At the r2SCAN level, the (12-32) surface of NiTi6N7 (R-3) shows a vacuum work function of 3.23 eV.
At the PBEsol level, a (10-11) slab of Cr2Ru3Al (P-3m1, no. 164) shows a vacuum work function of 4.29 eV.
At the r2SCAN level, a (310) slab of Na2ZnSn (Cmcm, no. 63) shows a vacuum work function of 3.43 eV.
According to r2SCAN, a (001) slab of Sc3CoC4 (Immm, no. 71) has a vacuum work function of 1.99 eV.
According to r2SCAN, a (210) slab of TiFeCoSi (F-43m, no. 216) has a vacuum work function of 4.09 eV.
According to r2SCAN, the (10-10) surface of Mn2AlC (P63/mmc) has a vacuum work function of 4.44 eV.
According to r2SCAN, a (010) slab of Gd2CrNiSi4 (Pmmn, no. 59) has a vacuum work function of 4.02 eV.
According to r2SCAN, a (0001) slab of WOs9 (P63/mmc, no. 194) has a vacuum work function of 5.13 eV.